crystal; case; method; remark; solute binding energy at the most stable site relative to a substitutional site in bulk Ru, negative if bound [eV]
Cu at the (11-21)[1-100] symmetric tilt grain boundary of hcp Ru; one impurity atom per 0.84 nm²; PBEsol; the same calculation in r2SCAN missed its lab check; -0.56